First-principles data

PtIr2N10H30Cl10 [C2/m] by r²SCAN+D4 => formation energy per atom -0.6 eV/atom
Sc2Cr3O12 (scandium chromium oxide) [R-3] by r2SCAN => formation energy per atom -2.4 eV/atom
MgAgGe (magnesium silver germanide) [P4/nmm] by r²SCAN+rVV10 => formation energy per atom -0.1 eV/atom
Na2BiCuBr6 (sodium bismuth copper bromide) [R3] by r²SCAN+rVV10 => formation energy per atom -1.1 eV/atom